Calculated properties

Calculations on the gas-phase reaction SiH3Cl → SiH2 + HCl with ωB97M-V (remark: this method missed its lab check on main-group barriers; the saddle lies below the separated products) yield a ΔH‡_298 (single step) of 302.8 kJ mol⁻¹ and an activation entropy of an individual reaction step at 298 K and 1 bar of 17 J/(mol K).
Calculations on an O atom (in C13H17HfO; bonded to C and Hf, and to Hf of the surface) of the adsorbed product of the step O-H* + Hf(MeCp)2Me(OMe) → O-Hf(MeCp)2(OMe)* + CH4 on hydroxylated monoclinic HfO2(-111), with 2.3 terminal OH and 2.3 bridging OH per nm² (coverage 0.76 per nm²) with HSE06 ΔSCF on r2SCAN+rVV10 geometries (remark: not checked against measurements; the product may have lower forms) yield a core-level O 1s binding-energy shift (relative to O bonded to C and Hf in gaseous Hf(MeCp)2Me(OMe)) of 0.52 eV.
With DFT-r2SCAN, we obtain for a free-standing 0.45 nm thick (100) film of IrAl intermetallic (Pm-3m) (3-layer slab, Al-terminated on both sides) (remark: not checked against measurements) a formation energy per atom relative to the bulk compound at 0 K (chemical potential of excess atoms taken from aluminum metal) of 0.588 eV per atom and a surface energy per nominal area at 0 K (excess atoms referenced to Al metal) of 1.58 J/m2.
Calculations on gaseous SnEt4 (name: tetraethyltin) with ωB97M-V//ωB97X-D3(BJ) (remark: not checked against measurements) yield an ionization energy without geometry relaxation of 8.86 eV and an IP_ad of 7.95 eV.
With optB88-vdW//r2SCAN+rVV10, we obtain for the reaction MoCl5 → MoCl4* + Cl* at a full inhibitor layer of pivalic acid (bound by tBuCOOH + OH* → C5H9O2* + H2O; 3.6 per nm²), less one molecule per cell, on amorphous Al2O3 with 7.2 OH per nm² (1.11 nm² cell) (remark: not checked against measurements; from a constrained structure, not a true saddle; one patch of a glass that a learned potential made; the constraint may raise the top; the slab has a lower form) a transition-state energy relative to the separated reactants of -0.24 eV, an energy barrier with respect to the adsorbed state of 0.78 eV and a ΔETS, inhibited minus uninhibited surface, each at its best site of 1.35 eV.
With HSE06 ΔSCF on r2SCAN geometries, we obtain for an In atom (with a share of the trapped electrons; neighbours O at 2.15, 2.22 and 2.36 Å; nearest metal Zn at 2.72 Å; 3.9 Å from the defect) at interstitial H (charge -1; as a hydroxyl; nearest metals Zn at 2.5 Å, Zn at 2.5 Å, Zn at 3.2 Å, Ga at 3.6 Å and In at 3.6 Å) in reduced-density amorphous InGaZnO4 (ρ = 4.75 g cm⁻³) (remark: not checked against measurements; a learned potential made the glass; metals trap two of the electrons, and in HSE06 such forms are almost never as stable as charge +1; without the cell's charged background, about 0.2 eV higher per unit of positive charge) an In 3d BE shift vs. mean In BE of the defect-free film of -0.68 eV.
Calculations on an In atom (bonded to 5 O; 3.73 Å from the defect) at interstitial H (charge -1; as H on metal; nearest metals Zn at 1.6 Å, In at 2.1 Å, In at 2.3 Å, Zn at 2.6 Å and Zn at 3.1 Å) in In-Zn-O in the amorphous phase (In:Zn at. ratio 1:1) with LAK on r2SCAN geometries (remark: such values missed their lab check, which had only other elements; a learned potential made the glass; usually not the lowest form at this charge; includes a lasting rearrangement of the glass) yield a ¹¹⁵In NQCC (C_Q) of 215 MHz.
Calculations on Ge-doped InP (F-43m, 6.25% of P sites substituted, 1.2×10²¹ cm⁻³) (periodic doping, neutral charge state, lattice vectors held at pristine r2SCAN+rVV10 values, SOC off) with HSE06 on r2SCAN geometries (remark: this method missed its lab check) yield a doping-induced increase in optical bandgap of 0.308 eV.
Calculations on La3Pt4 (R-3) (r2SCAN structure) with LAK yield an average Fermi velocity of 3.70 ×10⁵ m/s.
Calculations on a Zn atom (neighbours O at 1.92, 1.93, 1.97 and 1.97 Å; nearest metal Ga at 2.93 Å; 4.37 Å from the defect) at an O vacancy holding one H (charge 0; as H on metal; the missing O was bonded to 2 In, 1 Ga and 1 Zn; nearest metals Zn at 2.1 Å, In at 2.2 Å, In at 2.2 Å, Ga at 2.2 Å and Zn at 3.4 Å) in In-Ga-Zn oxide (amorphous, 2:1:3 metal atomic ratio) with LAK on r2SCAN geometries (remark: a learned potential made the glass; this form is never the stable one in HSE06) yield a s-orbital spin population in the atom's PAW sphere of -0.003 electrons, a np↑ − np↓ within the atomic PAW sphere of -0.003 electrons and a nd↑ − nd↓ in the atom's PAW sphere of 0.003 electrons.
With DFT-r2SCAN, we obtain for interstitial Cu at the I2 stacking fault on (0001) in cadmium monosulfide (P63mc) (charge state +1) (remark: not checked against measurements) a minimum segregation energy over sites in the planar fault, for the side of the polar fault on which the defect has the lower energy, negative if bound to the fault of -0.006 eV.
With RPBE, we obtain for V_Al on the Al/Ru-terminated (211) surface of CsCl-type RuAl (bulk-truncated surface) (remark: not checked against measurements; its lowest form is Ru vacancy plus Ru on Al's site; uses lower magnetic states in which it wasn't relaxed; this ideal face wouldn't be stable in equilibrium) a 300 °C effective formation energy referred to the bulk crystal at stoichiometry of 0.34 eV.
With DFT-r2SCAN, we obtain for Si solute atom in the [001]-tilt Σ5 (310) symmetric grain boundary of bcc Mo (optimal segregation site, A = 0.78 nm² per solute atom) a minimum Si-Mo distance from the solute of 2.52 Å, a Bader charge of solute Si of -0.56 e and a Si solute Voronoi volume of 15.7 Å³.
Calculations on gas-phase fragmentation of the Ta(SH)2⁻ anion to Ta(SH)⁻ and neutral SH with ωB97M-V//ωB97X-D3(BJ) (remark: not checked against measurements; a ground state's spin is unsure) yield an energy change on dissociation at 0 K of 4.34 eV.
Calculations on the pre-reaction adduct for gas-phase formation of MoO2(OC6H5)Cl and HCl from MoO2Cl2 and C6H5OH (singlet; second reactant: a molecular model of a phenolic hydroxyl; surface modeled: an oxidised carbon mask, or a resist) with PW6B95-D3(BJ)//ωB97X-D3(BJ) (remark: not checked against measurements) yield a relative enthalpy at 298 K (vs. separated reactants) of -30.2 kJ mol⁻¹.
Calculations on polar orthorhombic Hf0.5Zr0.5O2 (space group Pca2_1) with 12.5% of the cations replaced by Lu and 12.5% by Ta (zero external stress, one special quasi-random Hf12Zr12Lu4Ta4O64 cell, domain-wall-free switching with interchange of the spacer and polar layers) with DFT-PBEsol (remark: not checked against measurements) yield an energy difference between the reversed and initial states at fixed dopant positions of -5.5 meV per formula unit and a half the switched polarization along c of 54.1 μC/cm².
Calculations on AlN(10-10), initially unterminated, after 6.5 N/nm² were exchanged for 3 F each (cell area 0.93 nm²) with HSE06//r2SCAN+rVV10 (remark: a rebuilt layer, which a real surface needn't reach) yield a vacuum-level shift ΔE_vac from the unmodified surface, with the slab-interior potential as reference of 2.17 eV.
With DFT-HSE06, we obtain for Na at an interstitial site (Na(i)) in rutile germanium(IV) oxide (P42/mnm) (remark: a lower state may be missing; this method missed its lab check) a most positive stable charge state of 1 e and a lowest thermodynamically stable charge state of 0.00 e.
Calculations on Si(nPr)Cl3 adsorbed on amorphous Si3N4 with 4.3 NH2 and 4.3 NH per nm² (undissociated, 0.86 molecules/nm²) with r2SCAN+rVV10 (remark: one small patch, and a learned potential made the glass; the surface is metastable, as it has a lower form) yield an adsorbate net charge from Bader analysis of -0.01 e and an adsorption-induced vacuum level shift of 0.24 eV.
Calculations on restructured a-SiO2 with OH groups after adsorption of 2.8 HCl molecules per nm² (cell area 1.45 nm²) with r2SCAN+rVV10 (remark: a rebuilt layer, which a real surface needn't reach; one patch of a glass that a learned potential made) yield a vacuum-level shift ΔE_vac from the unmodified surface, with the slab-interior potential as reference of 0.72 eV.
With r2SCAN-D4//ωB97X-D3(BJ), we obtain for the gas-phase dissociation TaCl3(NEtMe) → TaCl3 + NEtMe (remark: not checked against measurements; a ground state's spin is unsure) a bond cleavage energy at 0 K of 3.71 eV.
Calculations on interstitial O near the interfaces of the Si(110)/SiO2/HfO2 stack (0.7 Å into the amorphous SiO2 from interface 3, the second interface of SiO2 with HfO2, bonded to 1 Hf + 1 O at charge 0, bonded to 3 Hf at charge -2) with DFT-HSE06 (remark: one site in one model; one charge is only metastable; a lower state of another sort isn't counted; the defect moves or rebonds away from this site; its depth differs with its charge; this method missed its lab check; includes rebonding) yield a ΔQ (0/-2) of 16.6 amu^½ Å.
Calculations on Na on Si's site in zinc-blende GeSi (F-43m) (with the pure elements as reservoirs) with DFT-HSE06 (remark: not converged with the cell's size; not checked against measurements) yield a formation energy ΔEf with the Fermi level at the center of the bandgap of 3.48 eV, a defect charge state q (EF at midgap) of 0.00 e, a charge-state +1 formation energy (EF at the VB maximum) of 3.13 eV, a charge-state 0 formation energy (EF at the VB maximum) of 3.48 eV, a charge-state -2 formation energy (EF at the VB maximum) of 4.97 eV and a charge-state -3 formation energy (EF at the VB maximum) of 6.07 eV.
Calculations on NH3/Ir(111) (A = 1.03 nm²) with optB88-vdW//rev-vdW-DF2 yield an integral adsorption energy per adsorbate at 7.8 nm⁻² (negative if bound) of -0.57 eV.